Simulation summary

| Formula | Space group | System | Theory | Remark | Result |
|---|---|---|---|---|---|
| In4Al3PAs6 | No. 160 | In_i×, 42-atom cell | HSE06 | doubtful | calculated max. energy gap near E_F 0.736 eV |
| YTaGe | No. 139 | Nb_Ta, 1 in 10 | optB88-vdW | - | N(E) within ~0.4 eV of E_F 0.888 states/eV per atom |